{"compound": "methylated amorphous SiO2 with 2.8 Si-CH3/nm² and 1.4 OH/nm² (model of SiOCH)", "system": "reaction C-H* + RuO4 → C-(RuO4·H)* at a full inhibitor layer of butyltrihydroxysilane (bound by Si(nBu)(OH)3 → SiC4H11O3* + H*; 2.8 per nm²), 1.45 nm² supercell", "method": "optB88-vdW//r²SCAN+rVV10", "remark": "not checked against measurements; an unconfirmed saddle; one patch of a glass that a learned potential made; the slab may have a lower form", "transition-state energy relative to the separated reactants [eV]": 0.96, "activation barrier from the adsorbed state [eV]": 1.56, "shift of the transition-state energy by the inhibitor, inhibited less uninhibited surface, each at its best site [eV]": 0.28}